[PBEsol] α-cristobalite SiO2(101) with 4.9 single silanols per nm², band of the symmetric C-H stretch of CH3 bonded to C (one mode per cell) at the reacting site after the step Hf-O-H* + ZnEt2 → Hf-O-ZnEt* + C2H6 (earlier: HfCl4 binds at O-H and loses Cl as HCl, then H2O replaces the grafted group's Cl with OH, releasing HCl (three times)), 1.6 nm² cell (remark: not checked against measurements; another conformer than in r2SCAN+rVV10; the product may have lower forms): infrared intensity (per cell, field normal to the surface) = 0.6 km/mol